DFT results

| Formula | Symmetry | Method | Result |
|---|---|---|---|
| Sc₆Mg₂Fe | Amm2 | r2SCAN meta-GGA | mean Bader basin volume V_Bader of Sc 18.1 Å^3; mean Bader basin volume V_Bader of Mg 33.1 Å^3; mean Bader basin volume V_Bader of Fe 33.8 Å^3 |
| Y₃Rh₂Cu | P3̄m1 | r2SCAN meta-GGA | shortest Y–Rh distance 2.95 angstrom; shortest Y–Cu distance 2.97 angstrom |
| RbIn2Sn2Cl7 | Imm2 | r²SCAN+rVV10 shifted to the HSE06 gap | long-wavelength refractive index 2.16; ε_∞ 4.67; index of refraction n for 589 nm light 2.41; Δn (long-wavelength limit) 0.048; birefringence (λ = 589 nm) 0.053; photon energy at which the direct absorption coefficient reaches 1 μm⁻¹ 2.37 eV |
| Ti₃Mo₂In | P4/mmm | r2SCAN meta-GGA | Mo-site V_zz 5.19 ×10²¹ V/m²; (V_xx − V_yy)/V_zz at the Mo site 0.00; modulus of the molybdenum nuclear quadrupole coupling e²Qq/h 2.76 MHz; highest Mo NQR frequency 0.828 MHz; In-site V_zz -9.86 ×10²¹ V/m²; (V_xx − V_yy)/V_zz at the In site 0.00 |